DFT results

When interstitial C in Cu10Hg3Zn2Sn5S20 (C2) is calculated with the study of a defect (r2SCAN, against HSE06's band edges), the defect formation energy for a midgap Fermi level, minimized over the allowed atomic chemical potentials is 3.62 eV and the midgap interstitial formation energy E_form relative to the elemental phase is 3.62 eV. We ran the study of a defect (r2SCAN+rVV10, against HSE06's band edges) on interstitial nickel in monoclinic Cu2SiTe3 (Cc, No. 9) and found that its defect formation energy for a midgap Fermi level, minimized over the allowed atomic chemical potentials is 1.68 eV and its midgap interstitial formation energy E_form relative to the elemental phase is 0.62 eV. We ran the study of a defect (r2SCAN, against HSE06's band edges) on the oxygen self-interstitial in trigonal Ca2MgO3 (P-3m1, No. 164) and found that its defect formation energy for a midgap Fermi level, minimized over the allowed atomic chemical potentials is 2.43 eV and its midgap interstitial formation energy E_form relative to the elemental phase is 1.33 eV. When hydrogen substituting for sulfur in 2H-tungsten(IV) sulfide is calculated with the study of a defect (r2SCAN+rVV10, against HSE06's band edges), the defect formation energy for a midgap Fermi level, minimized over the allowed atomic chemical potentials is 2.38 eV.